Computed values

We ran rev-vdW-DF2//r²SCAN+rVV10 on the reaction O-WCl5* + NH3 → O-WCl4(NH2)* + HCl (co-reactant's ligand exchange; following O-H* + WCl6 → O-WCl5* + HCl; the grafted W is bonded to one O of the surface) on (101) face of α-cristobalite (SiO2) bearing 4.9 single silanols (≡Si–OH) per square nanometre (1.63 nm² cell) (remark: r2SCAN+rVV10 missed its lab check on barriers) and found that its energy barrier relative to the adsorbed reactants is 1.09 eV, its TS energy relative to isolated reactants is 0.40 eV and its reverse barrier from the adsorbed products is 0.70 eV.